DFT results

Crystal	Space group	Functional	Onset of strong absorption (10 per μm) [eV]	Reflectance at 589 nm [%]	Refractive index at 589 nm	Extinction coefficient at 589 nm	Refractive index at 193 nm	Extinction coefficient at 193 nm
AgCrLiO4	#82	evGW@r2SCAN	5.625	9.561	1.895	0.000	1.823	1.320